{"compound": "fluorinated monoclinic HfO2(-111) surface (18.3 F/nm²)", "system": "surface Hf atom (bonded to 4 F and 4 O; 2.2 Å below the adsorbate-free surface's top heavy atom) beside reacted AlHMe2 (split into CH3Al (on F) and CH4 (with no bond to the surface)), adsorbate coverage of 0.76 per nm²", "method": "r2SCAN+rVV10", "remark": "the surface is metastable, as it has a lower form; other products may be lower", "shortest Hf–F bond length [Å]": 1.90, "longest Hf–F bond length [Å]": 2.25, "shortest Hf–O bond length [Å]": 2.11, "longest Hf–O bond length [Å]": 2.29}